{"compound": "C52H46Se4", "space_group": "P-1", "method": "TM", "remark": "doubtful: it includes the strain energy of another functional's geometry", "E_form [eV/atom]": 0.0}
{"compound": "CH4N2S", "space_group": "P21212", "system": "at 0.5 GPa", "method": "AK13", "remark": "doubtful", "directionally averaged hole effective mass (harmonic mean) [mₑ]": 2.635}